Calculated properties

Formula & Symmetry & Method & net magnetization [μ_B/atom] \\
\hline
Ba$_3$H$_2$I$_4$ & P2$_1$/m, no. 11 & r2SCAN+rVV10 & 0.00 \\
ordered Ba$_{0.5}$Sr$_{0.5}$TiO$_3$ & R3m, no. 160 & r2SCAN meta-GGA & 0.00 \\
NiMnP & P$\bar{6}$2m, no. 189 & r2SCAN meta-GGA & 0.00 \\
SnCN$_2$ & Pna2$_1$, no. 33 & r2SCAN meta-GGA & 0.00 \\
ZnAuSr & Pnma, no. 62 & r2SCAN+rVV10 & 0.00 \\
TlRhNbLi & F$\bar{4}$3m, no. 216 & r2SCAN meta-GGA & 0.00 \\
cubic perovskite cesium strontium chloride & - & r2SCAN+rVV10 & 0.00 \\
MnCoO$_2$ & P3m1, no. 156 & r2SCAN+U & 0.00 \\
full-Heusler Rh$_2$MnHf & - & r2SCAN meta-GGA & 1.21 \\
Ga(NH2)F2 & Imm2 & HSE06+D3 & 0.00 \\
KNa2PS4 & Pmn21 & r2SCAN+rVV10 & 0.00 \\
CsK2 & P63/mmc & r2SCAN meta-GGA & 0.00 \\
BeGeO$_3$ & Cc, no. 9 & r2SCAN meta-GGA & 0.00 \\
PbS$_3$ & P$\bar{4}$2$_1$m, no. 113 & r2SCAN+rVV10 & 0.00 \\
AlSbO4 & Cmmm & HSE06 hybrid DFT & 0.00 \\
MgAc$_2$GeO$_6$ & Fm$\bar{3}$m, no. 225 & r2SCAN meta-GGA & 0.00 \\